Formula, Symmetry, Case, Functional, Result, expt.
Ti₄NiAg, "P4/mmm, #123", -, r²SCAN, density ρ 6.27 g/cc; energy above the lowest-energy combination of other phases -2 meV per atom; cohesive energy per atom 4.54 eV per atom; DOS at EF 0.68 per eV per atom, -
AgAlTeSe, "I2₁2₁2₁, #24", -, r²SCAN+rVV10, density ρ 5.22 g/cc; energy above the lowest-energy combination of other phases 27 meV per atom; cohesive energy per atom 3.57 eV per atom, -
L10 AgAu, -, -, r²SCAN, density ρ 14.58 g/cc; cohesive energy per atom 3.22 eV per atom; DOS at EF 0.261 per eV per atom, -
Li₃BaAg, "P6₃/mmc, #194", -, r²SCAN+rVV10, density ρ 3.40 g/cc; energy above the lowest-energy combination of other phases 36 meV per atom; cohesive energy per atom 2.11 eV per atom; DOS at EF 0.40 per eV per atom, -
Hf₂AlN MAX phase, "P6₃/mmc, #194", -, r²SCAN, density ρ 10.59 g/cc; energy above the lowest-energy combination of other phases 33 meV per atom; cohesive energy per atom 6.50 eV per atom; DOS at EF 0.34 per eV per atom, -
Ba₃PbTe₄, "Pmmm, #47", -, r²SCAN+rVV10, density ρ 5.72 g/cc; cohesive energy per atom 4.15 eV per atom, -
CsLaMgTe₃, "Cmcm, #63", -, r²SCAN+rVV10, density ρ 4.73 g/cc; energy above the lowest-energy combination of other phases 8 meV per atom; cohesive energy per atom 3.91 eV per atom, -
Ti₃Ga₂O, "P4₁32, #213", -, r²SCAN, density ρ 6.25 g/cc; cohesive energy per atom 5.09 eV per atom; DOS at EF 0.225 per eV per atom, -
Ba15CuSn8Te24, P1, -, HSEsol, density ρ 5.37 g/cc; energy above the lowest-energy combination of other phases 86 meV per atom, -
Zn₂Pb₂SbP₃, "C2, #5", -, r²SCAN+rVV10, density ρ 6.17 g/cc; energy above the lowest-energy combination of other phases 183 meV per atom; cohesive energy per atom 2.89 eV per atom; DOS at EF 0.01 per eV per atom, -
Ti₃₆CS₃₆, "P6̄m2, #187", spin-restricted, r²SCAN, density ρ 4.43 g/cc; cohesive energy per atom 5.37 eV per atom; DOS at EF 0.712 per eV per atom, -
Ce₃Cu₃Sb₄, "I4̄3d, #220", -, r²SCAN, density ρ 7.73 g/cc; energy above the lowest-energy combination of other phases -7 meV per atom; cohesive energy per atom 4.26 eV per atom, -
Mg2TeO5, Cmcm, -, r²SCAN+rVV10, density ρ 4.40 g/cc; energy above the lowest-energy combination of other phases 56 meV per atom; cohesive energy per atom 4.68 eV per atom, -
ordered GaSe₀.₅S₀.₅, "P3̄m1, #164", -, r²SCAN+D4, density ρ 4.50 g/cc; energy above the lowest-energy combination of other phases 11 meV per atom, -
Pu₂ZnBi₄, "P4̄m2, #115", -, r²SCAN, density ρ 11.29 g/cc; energy above the lowest-energy combination of other phases 13 meV per atom; cohesive energy per atom 2.92 eV per atom; DOS at EF 0.54 per eV per atom, -
β-trisilicon tetranitride, "P6₃/m, #176", -, r²SCAN, density ρ 3.20 g/cc; cohesive energy per atom 6.02 eV per atom, "density = 3.2 g/cm³ (ceramic, hot-pressed, >95% Si3N4); Si3N4 (hexagonal): cohesive energy = 5.93 eV per atom (atomization energy from thermochemical data at 298 K)"